Simulation summary

* beta-Si3N4 (P63/m), interstitial Ta, charge +3, spin 1, about S6 symmetry, nucleus: N with 3 Si at 1.72 to 1.75 Å, 3.25 Å from the atom with the most spin, mean of 6 alike: PBEsol on HSE06 geometries isotropic ¹⁴N hfcc 0.89 MHz, axial part b of the ¹⁴N hyperfine interaction (A∥ = a_iso + 2b) 0.41 MHz, ¹⁴N quadrupole coupling constant e²qQ/h -1.83 MHz, site spin magnetisation (Voronoi-cell integration) 0.018 electrons